Computed values

hexagonal Ru5Ni (P-6m2) by rev-vdW-DF2 → calculated energy gap 0.00 eV
trigonal SnSiC (P-3m1), uniaxial [1-100] strain of +1.5% by r2SCAN → volume per atom 18.0 A^3/atom
cubic silver tetracyanoborate (AgBC4N4) (P-43m), uniaxial [001] strain of -3% by r2SCAN → elastic strain energy 0.249 meV atom⁻¹, uniaxial stress (tension positive) -0.135 GPa
orthorhombic IrPt2Ni (Pmmm) by r2SCAN (remark: doubtful) → lowest Γ-point phonon frequency excluding acoustic modes (imaginary reported as negative) 63.71 cm-1
trigonal In3Ga3Sb5As (P3m1) by PBEsol → calculated energy gap 0.00 eV
TaAsO5 (P4/nmm) by PBEsol (remark: doubtful) → directionally averaged hole effective mass (harmonic mean) 2.787 mₑ
hexagonal boron monoarsenide (BAs) (P6_3/mmc) by r2SCAN → density 5.718 g cm⁻³, mean nearest-neighbor separation 2.318 angstrom, lattice parameter along the a axis 3.252 angstrom, lattice parameter c 5.436 angstrom, closest interatomic contact involving boron 2.318 angstrom [measured: BAs (F-43m): density 5.22 g/cm³]
tetragonal AgCuZnTiSe4 (I-4) by HSE12 → calculated Eg^dir 2.503 eV, directionally averaged hole effective mass (harmonic mean) 0.924 mₑ
trigonal ordered Hf0.5Ti0.5SeTe (P-3m1), uniaxial [11-20] strain of +1.5% by HSE06+D3(BJ) (remark: without LO-TO splitting) → maximum zone-center phonon frequency (no LO-TO splitting) 305 cm-1
GaAl3Sb4 (Pmm2) by r2SCAN → density 4.515 g cm⁻³, mean nearest-neighbor separation 2.667 angstrom, lattice parameter along the a axis 4.364 angstrom, b 8.729 angstrom, lattice parameter c 6.156 angstrom, average nearest-neighbor distance around Sb (CN = 4) 2.670 angstrom
hexagonal YOs (P6_3/mmc) by LDA → volume per atom 22.3 A^3/atom
orthorhombic aluminium tetraoxycarbide (Al4CO4) (Cmc2_1) by LDA → calculated energy gap 3.76 eV
α-trisilicon tetranitride, applied [0001]–[11-20] shear of +2.25% by PET-OMat-S+D3(BJ) (machine-learned potential) → elastic strain energy 2.091 meV atom⁻¹, shear component of the stress tensor 2.816 GPa
Ge2STe (Cm), +1% biaxial strain in the (100) plane by PBEsol → volume per atom 23.0 A^3/atom
tetragonal ordered Mg0.5Zn0.5O (P-4m2) by PBEsol (remark: without LO-TO splitting) → maximum zone-center phonon frequency (no LO-TO splitting) 607 cm-1
tetragonal Y3Ru2Au (P4/mmm), uniaxial [100] strain of +3% by r2SCAN → volume per atom 20.9 A^3/atom
epsilon-Au3In, under an applied pressure of 3 GPa by r2SCAN (remark: without LO-TO splitting) → maximum zone-center phonon frequency (no LO-TO splitting) 161 cm-1
K3HCl2 (P-3m1), +0.75% uniaxial strain along [11-20] by r2SCAN (remark: without LO-TO splitting) → maximum zone-center phonon frequency (no LO-TO splitting) 628 cm-1
4H-Ag (P63/mmc), -1.2% uniaxial strain along [11-20] by TM → DOS near EF (about ±0.2 eV) 0.275 states/eV per atom, average vF 13.44 10⁵ m/s, uniaxial stress (tension positive) -1.376 GPa
tetragonal Ti4Cr (I4/m) by PBEsol (remark: without LO-TO splitting) → maximum zone-center phonon frequency (no LO-TO splitting) 268 cm-1
rhombohedral TaIrRhAl (R3m) by HSE06 → volume per atom 14.9 A^3/atom
In2Te (Cmcm), +1% biaxial strain in the (100) plane by HSE06 → calculated energy gap 0.00 eV
Ni2PdS4 (Cmmm) by r2SCAN → density 5.348 g cm⁻³, mean nearest-neighbor separation 2.369 angstrom, lattice parameter along the a axis 6.678 angstrom, b 9.558 angstrom, lattice parameter c 3.425 angstrom, average S-site bond length (first coordination sphere) 2.382 angstrom
BeCdSn2As4 (I-4) by PBEsol+D3(BJ) (remark: doubtful: it includes the strain energy of another functional's geometry) → E_f -0.05 eV/atom
rhombohedral CdY2SiO6 (R-3) by r2SCAN (remark: doubtful) → directionally averaged hole effective mass (harmonic mean) 2.154 mₑ
orthorhombic Ga2BiSbO8 (Immm) by HISS+SOC → calculated Eg^dir 3.212 eV, directionally averaged hole effective mass (harmonic mean) 1.304 mₑ
tetragonal Pb5C4Ge (I-4) by r2SCAN → DOS near EF (about ±0.2 eV) 0.030 states/eV per atom
orthorhombic germanium(IV) oxide (GeO2) (Ima2), uniaxial [100] strain of -1% by HSE06 → calculated Eg^dir 5.850 eV [measured: unstrained GeO2 (rutile, P42/mnm): band gap 4.68 eV]
hexagonal TaHfVN3 (P-6) by r2SCAN → ρλ along the c-axis 13.73 10⁻¹⁶ Ω m²
orthorhombic ordered In0.75Ga0.25As0.75Sb0.25 (Pmm2) by r²SCAN+D4 (remark: doubtful: it includes the strain energy of another functional's geometry) → E_f -0.31 eV/atom
cubic Nb3As (Pm-3n) by r2SCAN → lattice parameter along the a axis 5.125 angstrom, density 8.726 g cm⁻³, mean nearest-neighbor separation 2.638 angstrom
tetragonal LaScGa2 (P4/mmm) by HSE06 → volume per atom 22.6 A^3/atom